DFT results

## Pt3Cu (R-3m)
r²SCAN results
interband contribution to ε_2 at 0.5 eV: 112
interband contribution to ε_2 at 0.75 eV: 64
interband contribution to ε_2 at 1 eV: 39
interband contribution to ε_2 at 1.25 eV: 30
interband contribution to ε_2 at 1.5 eV: 24
interband contribution to ε_2 at 2 eV: 20

## Mg2Ga (Pnma)
r²SCAN results
reflectivity at 450 nm: 79 %
reflectivity at 550 nm: 77 %
reflectivity at 633 nm: 76 %
reflectivity at 650 nm: 75 %

## FeRu2Ir9 (P4/mmm)
r²SCAN results
3d-projected local density of states at the Fermi level per eV per iron atom: 0.56
4d-projected local density of states at the Fermi level per eV per ruthenium atom: 1.04
5d-projected local density of states at the Fermi level per eV per iridium atom: 0.64

## Ca3PbBr6Cl2 (C2/m)
r2SCAN+rVV10 shifted to the HSE06 gap results
principal index of refraction at λ = 589 nm with vibration direction 24° from c: 1.90
refractive index at 589 nm in a direction 20° from the a axis: 1.95
refractive index at 589 nm for light polarized along b: 1.95

## Hf6ZrTi2 (P6/mmm)
r²SCAN results
interband contribution to ε_2 at 3 eV: 16
interband contribution to ε_2 at 5 eV: 7.9

## LaAuSb2 (P4/nmm)
r2SCAN+rVV10 results
ρ × λ (worst axis): 148 ×10⁻¹⁶ Ω m²

## Sc12Ni5Sb (Immm)
r²SCAN results
average Bader charge of Sc: 1.13 e
average Bader charge of Ni: -2.26 e
average Bader charge of Sb: -2.22 e

## Zr2Pd3 (Cmcm)
r²SCAN results
volume-normalized absorption cross section of a small nanosphere in water (400–700 nm): 13 μm²/μm³
volume-normalized absorption cross section of a small nanosphere in water (700–1350 nm): 8.0 μm²/μm³